First-principles data

Compound & System & Method & Remark & Harmonic band position averaged over modes with intensities as weights [cm⁻¹] \\
\hline
OH-terminated amorphous SiO$_{2}$ (4.1 OH nm⁻²) & band of the C-C stretch of CH3 bonded to C (mixed with the rock of CH3 bonded to C; the higher in wavenumber of 2 such; 2 modes per cell) at the reacting site after the step O-H* + SiMe3(NEt2) → O-SiMe2(NEt2)* + CH4, 1.5 nm² surface cell & DFT-PBEsol & such values missed their lab check in r2SCAN+rVV10; one small patch, and a learned potential made the glass; the product may have lower forms & 1020 \\